Computed values

CoPt2Ni in Cmmm by DFT (PBEsol) (remark: not the ground state) → volumetric mass density 16.44 g/cm^3, mean nearest-neighbor separation 2.604 Å, lattice parameter a 5.351 Å, lattice constant b 7.150 Å, unit cell dimension c 2.681 Å, average Co-site bond length (12 nearest neighbors) 2.629 Å
PbCaZrNbO₆ in F-43m by DFT (PBE) → volumetric mass density 6.316 g/cm^3, mean nearest-neighbor separation 2.200 Å, lattice parameter a 8.216 Å, average Nb-site bond length (6 nearest neighbors) 2.013 Å
Sc₂AlN₃ in P-3m1, ordered P3m1 structure with 17% unlike-atom pairs by DFT (PBEsol) → volumetric mass density 4.308 g/cm^3, mean nearest-neighbor separation 2.160 Å, lattice parameter a 3.069 Å, unit cell dimension c 15.01 Å
SrGa₂ in P6/mmm by DFT (PBE) → volumetric mass density 4.774 g/cm^3, mean nearest-neighbor separation 2.840 Å, lattice parameter a 4.369 Å, unit cell dimension c 4.778 Å, average Sr-site bond length (12 nearest neighbors) 3.474 Å; vs expt.: a = 4.344, c = 4.732 Å (AlB2 type)
CaGa2 in P6/mmm by DFT (PBEsol) → volumetric mass density 4.625 g/cm^3, mean nearest-neighbor separation 2.725 Å
W₃Ta₅ in Cmm2 by r2SCAN meta-GGA → volumetric mass density 17.59 g/cm^3, mean nearest-neighbor separation 2.759 Å, lattice parameter a 3.236 Å, lattice constant b 4.645 Å, unit cell dimension c 18.29 Å, average Ta-site bond length (8 nearest neighbors) 2.832 Å
rutile VO₂ in P4₂/mnm by DFT (PBE) → volumetric mass density 4.603 g/cm^3, mean nearest-neighbor separation 1.926 Å, lattice parameter a 4.588 Å, unit cell dimension c 2.844 Å, average V-site bond length (6 nearest neighbors) 1.932 Å; vs expt.: density = 4.65 g/cm³ (C4 (rutile type)), a = 4.549 Å (tetragonal)
SnGe2Te3 in P4/mmm by r2SCAN meta-GGA → volumetric mass density 6.245 g/cm^3, mean nearest-neighbor separation 3.010 Å, lattice parameter a 4.331 Å, unit cell dimension c 18.34 Å, average Te-site bond length (6 nearest neighbors) 3.060 Å